{"compound": "delafossite YCuO2", "space_group": "R-3m", "system": "Sn substituting for Y, 1 in 7", "method": "LC-ωPBE", "theoretical energy gap between occupied and unoccupied states [eV]": 5.827, "total spin moment per cell [μB]": 1, "maximum atom-resolved spin moment [μB]": 0.406}
{"compound": "W3MoSe3Te5", "space_group": "#156", "system": "substitutional Bi impurity at the W site (next to 6 Se), substitution level 1/9", "method": "LDA", "theoretical energy gap between occupied and unoccupied states [eV]": 0.000}
{"compound": "KHgC2N2I", "space_group": "#63", "system": "neutral I-on-Hg antisite, periodic cell with 28 atoms", "method": "DD-RSH-CAM", "theoretical energy gap between occupied and unoccupied states [eV]": 0.000}
{"compound": "InGaAl2N4", "space_group": "#121", "system": "neutral Al vacancy, periodic cell with 32 atoms", "method": "DD-RSH-CAM", "theoretical energy gap between occupied and unoccupied states [eV]": 0.000}
{"compound": "La3Y6In9Bi2Te16", "space_group": "#1", "system": "closely spaced impurity pair", "method": "HSE06", "theoretical energy gap between occupied and unoccupied states [eV]": 0.000}
{"compound": "Ta2RuSi2", "space_group": "C2/m", "system": "Ge substituting for Si, 1 in 12", "method": "r2SCAN+SOC", "theoretical energy gap between occupied and unoccupied states [eV]": 0.000}
{"compound": "Ga5AlAs2Sb4", "space_group": "#6", "system": "neutral Sb self-interstitial, periodic cell with 24 atoms", "method": "MS1", "theoretical energy gap between occupied and unoccupied states [eV]": 0.000}
{"compound": "VOF2", "space_group": "Cc", "system": "Al substituting for V, 1 in 8", "method": "HSE06", "theoretical energy gap between occupied and unoccupied states [eV]": 2.348, "total spin moment per cell [μB]": 6, "maximum atom-resolved spin moment [μB]": 0.816}